crystal & space group & system & theory & result \\
\hline
Li2PdBr4 & Cmce & - & r2SCAN+rVV10 & incompressibility 24 GPa \\
B1 LaP & - & - & the study of doping limits (r2SCAN, against HSE06's band edges) & p-type Fermi level limit above E$_v$ -0.43 eV; n-type doping limit below the conduction band minimum -2.60 eV \\
In$_2$Cs$_2$SiSe$_6$ & #140 & - & r2SCAN+rVV10 & net magnetic moment μ 0.00 μB per atom \\
Ti2O3 & Immm & - & HSE06 & largest atomic magnetic moment 0.63 μ_B; magnetic polarization J 0.00 T \\
Y7Cu16TaO32 & C2 & - & r2SCAN+U & volume per atom 10.7 Å³/atom \\
Hf$_7$Sr$_{16}$TeO$_{32}$ & #1 & - & PBE0 & formation energy from the elements -3.11 eV per atom \\
Si9O17 & P31 & - & r²SCAN & electronic contribution to the dielectric constant from r2SCAN 2.55 \\
Zn$_{13}$Ir$_{23}$Co$_{12}$ & #156 & - & r²SCAN & ρ$_{calc}$ 15.52 g/cc; energy above the convex hull of competing phases 43 meV per atom; atomization energy per atom 5.08 eV per atom; density of states at the Fermi level 0.53 per eV per atom \\
TaO$_5$As & #62 & - & DD-r2SCANH with spin-orbit coupling & E$_g$^dir − E$_g$ (DD-r2SCANH) 0.00 eV \\
Ba$_2$CaO$_6$ & #15 & - & r²SCAN & ρ$_{calc}$ 4.98 g/cc; energy above the convex hull of competing phases 32 meV per atom; atomization energy per atom 4.66 eV per atom \\
PtSO$_4$ & #84 & - & HSE06 & calculated smallest direct band-gap energy E$_g$,dir 4.39 eV \\
Ca23HfSn4O32 & Amm2 & (010) surface & r²SCAN & surface formation energy 1.26 J/m2 \\